a-InGaZnO$_{4}$ model prepared by cooling at 3 K/ps, In atom (with a share of the trapped electrons; neighbours O at 2.14, 2.19, 2.26 and 2.43 Å; nearest metal Ga at 2.67 Å; 2.54 Å from the defect) at interstitial H (charge -1; as a hydroxyl; nearest metals Ga at 2.4 Å, In at 2.5 Å, Zn at 2.6 Å, In at 2.6 Å and Ga at 3.5 Å) by LAK ΔSCF on r2SCAN geometries (remark: not checked against measurements; a learned potential made the glass; metals trap two of the electrons, and in HSE06 such forms are almost never as stable as charge +1; includes a lasting rearrangement of the glass; without the cell's charged background, about 0.2 eV higher per unit of positive charge) -> XPS chemical shift ΔE$_{b}$ of the In 3d level relative to its mean in the defect-free film -0.06 eV